DFT results

With DFT-PBEsol, we obtain for the (100) surface plane of ordered Ge0.25Si0.75 in Fmm2 (7.8 Å slab, dangling bonds saturated with H) an electron affinity of 3.57 eV.

With DFT-PBEsol, we obtain for the (11-20) surface of TlYS2 in R-3m (4.0 Å film) an electron affinity of 2.98 eV.

Calculations on the (100) surface plane of CsCNS in Pnma (t_film = 4.0 Å) with HSE06@PBE yield an electron affinity of 1.39 eV.

Calculations on a two-dimensional crystal of HfSSe in P3m1 (4-layer-thick film) with PBE+D3(BJ) (remark: doubtful) yield an electron affinity of 5.15 eV.